DFT results

PtSe4 (P21/c), two-dimensional crystal, 1 ML | rVV10 | electron work function 5.1 eV
SnTiBa2O6 (Fm-3m), P-for-O substitution (PO), 1 in every 24 substituted | r2SCAN | avg. dopant–NN distance (2 neighbors) 2.313 Å | ΔV_atom/V_atom 4.337 %
FeRuLaP2 (I-4m2), (100) surface, slab thickness = 7.8 Å | r2SCAN | D(E) averaged from about 0.2 eV below to about 0.2 eV above EF 0.647 states/eV per atom
ordered AgZnAl0.25Ga0.75Te3 (P1) | TM | computed band gap 0.4 eV
La2MgP2 (P4/mbm) | r2SCAN | ΔHf -1.3 eV atom⁻¹
ZnCu2I4 (I-42m) | HSE06 | mean atomic volume 33 Å^3/atom
Sn2BaO3 (Imma), (001) surface, slab thickness = 5.1 Å | LAK | electron affinity 3.0 eV
BaCuAs (I41md), (110) surface, 9.4 Å film | HISS | computed smallest valence-to-conduction band gap at the same k-point 1.271 eV
Ga5Ir6Hf (Immm), neutral H interstitial defect (H_{i}), supercell of 24 atoms | HISS | D(E) averaged from about 0.4 eV below to about 0.4 eV above EF 0.185 states/eV per atom
B2 AlRu (Pm-3m), Ti-for-Ru substitution (TiRu), 1 in every 16 substituted | BEEF-vdW (remark: doubtful: it includes the strain energy of another functional's geometry) | ΔE_sub 0.0 eV
FeCdCs4F8 (Cmmm) | HSE06 | ΔHf -2.7 eV atom⁻¹
Bi3Te4 (R-3m), two-dimensional crystal, 1 ML | rVV10 | D(E) averaged from about 0.2 eV below to about 0.2 eV above EF 0.476 states/eV per atom